Calculated properties

| Formula | Space group | Functional | Energy of formation [eV per atom] | experimental value |
|---|---|---|---|---|
| antifluorite rubidium sulfide | Fm$\bar{3}$m, cubic | PBE0 | -1.11 | formation enthalpy -83.2 kcal/mol (298 K) |